[rev-vdW-DF2//r²SCAN+rVV10] clean TiN (100) facet, reaction Ru(PhEt)(Et-chd) → Ru(PhEt)* + Et-chd* (Ru(PhEt)(Et-chd) = (1-ethyl-1,4-cyclohexadiene)(ethylbenzene)ruthenium) at a full inhibitor layer of aniline (bound by aniline → C6H6N* + ½ H2; 4.5 per nm²), less one molecule per cell,, 1.78 nm² periodic slab model (remark: not checked against measurements; its electronic state is in doubt): adsorbed-product state energy with respect to the isolated reactants = -0.63 eV
[HSE06 (relaxed in HSE06)] substitutional F on the O site in amorphous In-Zn-O (In:Zn = 1:1), in place of an O atom that had two Zn neighbors at 1.87 and 1.95 Å and one In neighbor at 2.03 Å (remark: a learned potential made the glass; not checked against measurements; one site in one model): reaction energy for filling the oxygen vacancy with ½F2 (charge state +2 → +1, Fermi level at the CBM, negative if favorable) = -4.06 eV
[harmonic transition-state theory on optB88-vdW//rev-vdW-DF2] the reaction Mo(N(CH3)2)2(NH2)* → Mo(N(CH3)2)(NH2)* + N(CH3)2* on Mo/N-terminated β-Mo2N(001) (remark: the same calculation in rev-vdW-DF2 missed its lab check on barriers): log10 of the forward rate coefficient in s⁻¹ at 200 °C = 5.2, log10 of the forward rate coefficient in s⁻¹ at 300 °C = 6.2, log10 of the forward rate coefficient in s⁻¹ at 400 °C = 6.9, lg(k_rev/s⁻¹) at 300 °C, site-normalised, unit coverages = 6.1
[HSE06 on r²SCAN geometries] non-crystalline InGaZnO4 formed by cooling at 270 kelvin per picosecond, O atom (bonded to 2 In and 2 Ga; 3.09 Å from the defect) at interstitial H (charge +1; as a hydroxyl; nearest metals Zn at 2.3 Å, In at 2.6 Å, Ga at 2.6 Å, Zn at 2.7 Å and In at 3.0 Å) (remark: such values missed their lab check; a learned potential made the glass): ¹⁷O C_Q = 3.03 MHz
[ωB97X-D3(BJ)] gaseous HfClBr⁺, doublet, cation of: bromochlorohafnium: distance between Hf and Cl = 2.238 Å, distance between Hf and Br = 2.377 Å, Br–Hf–Cl interatomic angle = 111 °
[LDA] perovskite SrTiO3 with 4 Ba for Sr in 8 formula units, one quasi-random cell, (001) film at +2% biaxial strain, space group Ama2, pseudocubic axes a ≤ b, single domain at 0 K and fixed strain (remark: the same calculation in r2SCAN+rVV10 missed its lab check; for one orientation of the dopants; the cell is polar, so this may be a frozen ferroelectric's response; omits the quantum motion that keeps real SrTiO3 non-polar): cross-plane relative permittivity εr from the D–E chord between ±1 MV/cm = 88.9, electric-field-induced polarisation normal to the film plane at 1 MV/cm = 7.78 μC/cm², stored energy density U (E = 1 MV/cm, out of plane) = 3.75 J/cm³
[HSE06 on HSE06+D3(BJ) geometries] a-HfO2/1L-MoS2 heterostructure, Hf atom (bonded to 5 O at 1.93 to 2.42 Å and 1 S at 2.92 Å; 1.4 Å into the amorphous HfO2 from the interface) in a stack (remark: one small model of the interface): IAO atomic charge of hafnium in the electronic ground state = 1.49 e
[r²SCAN+rVV10] Ta_5 cluster on the clean α-Al2O3(0001) surface, most stable 3D or vertical isomer: r_min(Ta-Ta) within the cluster = 2.43 Å, nearest-neighbor distance to a surface O atom = 2.12 Å, Q_Bader of the cluster = 0.85 e, cluster-projected net spin moment, Hirshfeld scheme = 0.8 μB, cluster–support adhesion energy, E_adh (gas-phase cluster fixed in the adsorbed geometry as reference, positive for binding) = 7.60 eV
[r²SCAN] Sc-doped wurtzite AlN with Sc on 33.3% of cation sites, (0001) growth plane, 0% biaxial strain, disorder represented by a single quasi-random Al32Sc16N48 supercell (remark: not checked against measurements): ε11^S (static, ⊥ c) = 9.45, low-frequency dielectric constant for E ∥ c, clamped cell = 12.89
[a collision-limit estimate on r²SCAN-D4//PBE0-D3(BJ)] gas-phase reaction SiH3(OMe) → SiH2(OMe) + H (remark: not checked against measurements): upper bound on log10(k∞/s⁻¹) at 200 °C = -23.5, upper bound on log10(k∞/s⁻¹) at 300 °C = -16.4, upper bound on log10(k∞/s⁻¹) at 400 °C = -11.4
[PBE0-D3(BJ)] gaseous BiH2(iBu): r(Bi-H) between the central atom and the ligand = 1.789 Å, r(Bi-C) between the central atom and the ligand = 2.279 Å, IAO net atomic charge on the central bismuth atom = 0.38 e, QTAIM charge on the central Bi = 0.84 e
[r²SCAN-D4//ωB97X-D3(BJ)] the gas-phase dissociative electron attachment e⁻ + Al(allyl)3 → Al(allyl)2 + allyl⁻ (remark: not checked against measurements): thermochemical onset at 0 K = 1.98 eV